DFT results

Compound	System	Method	Remark	Result
bare ZrN(100) following hydrogen adsorption, 2.4 × 10¹⁴ cm⁻² H added	reaction 1/2 H2(g) → H(surface), 0.84 nm² cell	rev-vdW-DF2//r2SCAN+rVV10	not checked against measurements	average ΔE of reaction over the coverage range from zero to the present coverage -0.04 eV; ΔE<sub>r</sub> averaged over the coverage interval starting at 1.2 nm⁻² and ending at this coverage 0.01 eV
Ge(110) terminated with 1 ML H (one per top Ge atom) and loaded with 2.2 HCl/nm²	reaction HCl(g) → HCl(surface, split or whole), 1.36 nm² cell	RPBE//r2SCAN+rVV10	r2SCAN+rVV10 missed its lab check on metals; a rebuilt layer, which a real surface needn't reach	average ΔE of reaction over the coverage range from zero to the present coverage -0.03 eV; ΔE<sub>r</sub> averaged over the coverage interval starting at 1.5 nm⁻² and ending at this coverage -0.26 eV
clean adatom/rest-atom reconstructed Si(111)-(2×2) after uptake of 7.8 HCl/nm²	reaction HCl(g) → HCl(surface, split or whole), 1.53 nm² cell	rev-vdW-DF2//r2SCAN+rVV10	r2SCAN+rVV10 missed its lab check on metals; a rebuilt layer, which a real surface needn't reach	average ΔE of reaction over the coverage range from zero to the present coverage -1.71 eV; ΔE<sub>r</sub> averaged over the coverage interval starting at 5.9 nm⁻² and ending at this coverage -0.42 eV
initially clean Rh(111) after adsorption of 12.1 F atoms per nm²	reaction F(g) → F(surface), 0.75 nm² cell	r2SCAN+rVV10	this method missed its lab check; a rebuilt layer, which a real surface needn't reach; r2SCAN+rVV10's magnetism here may be an artefact	average ΔE of reaction over the coverage range from zero to the present coverage -3.45 eV